[DFT (r2SCAN)] K2BaThO4 [P2/m]: quadrupole coupling size (Th) = 3887 MHz, highest NQR line (Th) = 1153 MHz
[DFT (r2SCAN)] N4 Si1 Sn1 Zn2 [No. 82]: quadrupole coupling size (N) = 1.23 MHz, highest NQR line (N) = 1.13 MHz